formula & space group & method & incompressibility [GPa] \\
\hline
HfTi2S3 & P-62c & PET-OMAD-S (machine-learned potential) & 145 \\